DFT (r2SCAN) gives AuInSn in P63mc a density of states within about 0.2 eV of the Fermi level of 0.438 states/eV per atom, a Drude plasma energy (mean over directions) of 7.079 eV, a Drude plasma energy (in the basal plane) of 7.387 eV, a Drude plasma energy (along c) of 6.419 eV, a resistivity times mean free path, ρλ (mean over directions) of 10.46 10⁻¹⁶ Ω m² and a resistivity times mean free path, ρλ (in the basal plane) of 9.900 10⁻¹⁶ Ω m². r²SCAN+rVV10 gives Ni2AuGa in P4/mmm (+1.2% biaxial strain in the (001) plane) a density of states within about 0.2 eV of the Fermi level of 0.414 states/eV per atom, a mean Fermi velocity of 2.438 10⁵ m/s, an energy relative to the unstrained cell of 2.057 meV/atom and a mean in-plane stress, positive in tension of 2.127 GPa. DFT (r2SCAN) gives BaNi2P2 in I4/mmm (+2.4% biaxial strain in the (001) plane) a density of states within about 0.2 eV of the Fermi level of 0.659 states/eV per atom, an energy relative to the unstrained cell of 7.549 meV/atom and a mean in-plane stress, positive in tension of 2.706 GPa. DFT (r2SCAN) predicts that BaMgPd2Zn2 in P-3m1 (-0.5% biaxial strain in the (11-20) plane) has a density of states within about 0.2 eV of the Fermi level of 0.412 states/eV per atom, an energy relative to the unstrained cell of 0.257 meV/atom and a mean in-plane stress, positive in tension of -0.377 GPa. vdW-DF3-opt1 predicts that SrPd2Ga3 in P6/mmm has a density of states within about 0.2 eV of the Fermi level of 0.554 states/eV per atom. DFT-LDA predicts that Mg2AuCu in P4/mmm has a density of states within about 0.2 eV of the Fermi level of 0.282 states/eV per atom and a mean Fermi velocity of 11.33 10⁵ m/s. DFT-LDA predicts that HgNi in Pm-3m has a density of states within about 0.2 eV of the Fermi level of 0.622 states/eV per atom and a mean Fermi velocity of 5.387 10⁵ m/s. rMS-RPBEl predicts that CdAu2Zn in P4/mmm has a density of states within about 0.2 eV of the Fermi level of 0.235 states/eV per atom and a mean Fermi velocity of 13.63 10⁵ m/s.